Si(111) with one H on each top Si atom, etch step (*Si)SiH2Cl + HF(g) → *SiH + SiH2ClF(g) (HF breaking the last Si-Si back bond), periodic surface cell, 1.15 nm² in area
functional: ωB97M-V//r²SCAN+rVV10
remark: r2SCAN+rVV10 missed its lab check on barriers
Ea from the adsorbed state: 1.70 eV
transition-state energy relative to the separated reactants: 1.48 eV
reverse barrier from the adsorbed products: 2.78 eV

α-quartz SiO2(10-10) with 7.6 vicinal silanols per nm², reaction O-H* + HfCl4 → O-HfCl3* + HCl (first ligand exchange), slab model with a 1.31 nm² lateral cell
functional: r²SCAN+rVV10
remark: this method missed its lab check on barriers; a lower path may exist
Ea from the adsorbed state: 0.74 eV
transition-state energy relative to the separated reactants: -0.27 eV
reverse barrier from the adsorbed products: 0.06 eV
Ea,overall incl. desorption (largest energy increase from any state to a later one): 0.74 eV